{"compound": "indium oxide bromide (InOBr)", "space_group": "Pmmn, No. 59", "method": "HSE06+D3(BJ)", "calculated band gap [eV]": 3.43}